Q: What does HSE06 on r2SCAN geometries give for an O atom (neighbours Ga at 1.97 Å (which has 4 O), Zn at 2.03 Å (5 O), In at 2.09 Å (5 O), In at 2.33 Å (4 O); 2.39 Å from the defect) at an O vacancy (charge 0; the missing O was bonded to 1 In, 2 Ga and 1 Zn; nearest metals In at 1.6 Å, Zn at 2.0 Å, Ga at 2.3 Å, Ga at 2.5 Å and Ga at 2.8 Å) in amorphous InGaZnO4 (remark: such values missed their lab check; a learned potential made the glass; the sign means little, as η is near 1)?
A: The C_Q(¹⁷O) is -1.67 MHz and the asymmetry parameter η of the electric field gradient tensor is 0.91.